unsupported 8-cation-layer (101) slab cleaved from ferroelectric o-HfO₂ (Pca21), c as the polar axis, H⁺ adsorbed on the negative surface and O exchanged for N on the positive surface, 1 of each per cell of area 36 Å²
functional: r2SCAN+rVV10
remark: not checked against measurements
average bond length of 2-fold coordinated O at the positive polar surface: 2.01 Å
avg. Bader charge of O (CN = 2, +P surface): -1.29 e
average bond length of 3-fold coordinated O at the positive polar surface: 2.12 Å
avg. Bader charge of O (CN = 3, +P surface): -1.33 e

free-standing TiO₂ in the rutile structure (P42/mnm, (101) slab, thickness = 6 cation layers), 2×1 in-plane cell, uptake of 3 H₂O per face per 50 Å²
functional: r2SCAN+rVV10
remark: not checked against measurements; sensitive to the arrangement of H
⟨dM–O⟩ for μ_2-O at the higher-E_vac surface: 1.83 Å
average partial charge (Bader) of O with cation coordination number 2 at the higher-vacuum-level termination: -1.10 e
⟨dM–O⟩ for μ_3-O at the higher-E_vac surface: 1.98 Å
average partial charge (Bader) of O with cation coordination number 3 at the higher-vacuum-level termination: -1.19 e
average bond length d of OH with 1 cation neighbor on the higher-vacuum-level side: 1.91 Å
average OH Bader charge on the termination with the higher vacuum level (species bound to 1 cation): -0.61 e

a free-standing (001) film of 3 cation layers cut from polar orthorhombic (Pca21) Hf0.5Zr0.5O2, polar axis c, Hf and Zr in alternate planes, 1×2 cell, with 1 × (O²⁻ added on the positive face and O²⁻ taken off on the negative face) per 53 Å² cell, faces named by its polarization as cut
functional: r2SCAN+rVV10
remark: not checked against measurements; the film left that phase as it relaxed, and what it became depends on the search
average bond length of 2-fold coordinated O at the positive polar surface: 1.96 Å
avg. Bader charge of O (CN = 2, +P surface): -1.23 e
average bond length of 3-fold coordinated O at the positive polar surface: 2.14 Å
avg. Bader charge of O (CN = 3, +P surface): -1.35 e

unsupported 12-cation-layer (101) slab cleaved from ferroelectric o-ZrO₂ (Pca21), polar along c, added OH⁻/H⁺ ion pairs at 1 per 37 Å² cell, anion on the positive face and cation on the negative
functional: r2SCAN+rVV10
remark: not checked against measurements
⟨dM–O⟩ for μ_2-O at the negative polar surface: 1.98 Å
mean net atomic charge from Bader analysis for oxygen bonded to 2 cations on the face at the negative end of the polarisation: -1.25 e
⟨dM–O⟩ for μ_3-O at the negative polar surface: 2.16 Å
mean net atomic charge from Bader analysis for oxygen bonded to 3 cations on the face at the negative end of the polarisation: -1.32 e
average cation–OH bond length for 2-fold coordinated OH on the negative polar surface: 2.24 Å
mean Bader charge of μ_2-OH on the face at the negative end of the polarization: -0.72 e